First-principles data

When Hf4AlC3 (space group P6_3/mmc) ((11-20) plane strained biaxially by +1%) is calculated with DFT-r2SCAN, the N(E) within ~0.4 eV of E_F is 0.211 states/eV per atom, the energy relative to the unstrained structure is 3.608 meV/atom and the half-trace of the in-plane stress tensor (compression negative) is 3.929 GPa.
When La2SSe2 (space group C2/m) is calculated with DFT-PBEsol, the ΔE_f is -1.96 eV per atom.
We ran DFT-PBEsol on Be2SSe (space group I-42d) (-1% biaxial strain in the (100) plane) (remark: doubtful) and found that its effective mass of electrons is 0.35 m_e.
When Rh8Li3ZnGe4 (space group I4/mmm) is calculated with MACE-MPA-0 (machine-learned potential), the Hill shear modulus is 65.50 GPa, the polycrystalline Young's modulus (Hill) is 169.5 GPa, the elastic modulus C11 is 226.7 GPa, the elastic modulus C12 is 118.2 GPa, the elastic modulus C13 is 85.14 GPa and the elastic modulus C33 is 209.9 GPa.
We ran DFT-HSE06 on PdSiS2Te (space group C2/m) (constrained to the PdGeS2Te lattice) and found that its calculated energy gap is 1.86 eV.
We ran EAM (force field) on MgTi3Fe8 (space group R3m) (remark: without LO-TO splitting) and found that its highest phonon wavenumber at q = 0 (without LO–TO splitting) is 401 cm^-1.
We ran DD-PBE0 on HfS2 (hafnium(IV) sulfide) (space group R-3m) and found that its calculated energy gap is 1.66 eV. When HfS2 (P-3m1) is measured, the band gap is 1.96 eV (n-type).
When SbNi2GaO6 (space group R3) is calculated with MACE-MPA-0 (machine-learned potential), the elastic modulus C44 is 75.39 GPa, the polycrystalline Poisson's ratio ν (Hill average) is 0.307, the polycrystalline longitudinal sound velocity is 6.845 km/s, the transverse sound velocity v_t of the polycrystalline aggregate is 3.609 km/s and the Debye temperature derived from elastic moduli is 545.6 K.
When ordered Mg0.75Zn0.25Ge2O5 (space group Pm) is calculated with DFT-HSE06, the calculated direct gap E_g,dir is 4.483 eV and the median photon energy of the optical transitions is 12.40 eV.
When Rb3TaTe4 (space group I-43m) (+1.2% biaxial strain in the (001) plane) is calculated with r2SCAN+rVV10, the effective mass of electrons is 0.82 m_e.
When ordered Mg0.25Cd0.625Zn0.125O (space group P4mm) is calculated with rev-vdW-DF2, the ΔE_f is -1.24 eV per atom.
We ran M06-SX on Pb6S5Se (space group C2/m) (uniaxially strained by -1.6% along [100]) and found that its calculated direct gap E_g,dir is 0.900 eV.
When MnFe2MgN (space group P4/mmm) ((001) plane strained biaxially by -1%) is calculated with MACE-MPA-0 (machine-learned potential), the energy relative to the unstrained structure is 2.447 meV/atom and the half-trace of the in-plane stress tensor (compression negative) is -3.549 GPa.
We ran MS-PBEl on VRh3 (space group Pm-3m) ((001) in-plane biaxial strain of +1.6%, no out-of-plane cell relaxation) and found that its ⟨v_F⟩ is 4.956 10⁵ m/s, its energy relative to the unstrained structure is 13.36 meV/atom and its half-trace of the in-plane stress tensor (compression negative) is 9.611 GPa.
When C5H5FBrN (space group P2_1/m) (pressure: 6 GPa) is calculated with DFT (LDA), the directionally averaged hole effective mass (harmonic mean) is 1.838 m_e.
When ordered InSn0.5Ge0.5Se2 (space group P2/m) is calculated with PET-OMat-S (machine-learned potential) (remark: without LO-TO splitting), the highest phonon wavenumber at q = 0 (without LO–TO splitting) is 139 cm^-1.